| compound | space group | system | theory | remark | result |
|---|---|---|---|---|---|
| InS | - | sheet, two layers, turned 180°, S over S | SevenNet-l3i5+D3(BJ) (machine-learned potential) | - | binding energy per unit area between the two layers 0.181 J m-2 |
| Al2CuS4 | - | 2D sheet, bilayer, 0° twist, S atop Cu | PBEsol+D3(BJ) | doubtful | E_vac − EF 6.64 eV |
| Pb2SSe2Sn2Te | P4/mmm, tetragonal | superlattice, 1/1 stacking | DFT-r2SCAN | - | V/N 29.1 A^3/atom |
| SSeSn | - | 2D sheet, bilayer, one layer rotated by 180°, Se directly above Se | revPBE+D3 | - | calculated min. direct gap 1.206 eV |
| germanium selenide | - | 2D sheet, bilayer, one layer rotated by 180°, Ge directly above Ge | DFT (LDA) | doubtful | electron affinity 4.77 eV |
| TiWAl4 | F-43m | - | DFT-PBEsol | doubtful: it includes the strain energy of another functional's geometry | formation energy -0.07 eV per atom |
| WSTe | - | sheet, two layers, turned 180°, S over Te | DFT (LDA) | doubtful | valence band maximum below the vacuum level 3.42 eV |
| Bi2S3 | - | sheet, two layers, parallel, S over S | r²SCAN+D3(BJ) | - | binding energy per unit area between the two layers 0.173 J m-2 |